Calculated properties

## LaAuS2 (Pmma)
PET-MAD-S 1.6 (machine-learned potential) results
atomic volume: 25.3 A^3/atom

## Mg3CdCu6Ga2 (P3m1)
GGA-PBEsol results
atomic volume: 14.4 A^3/atom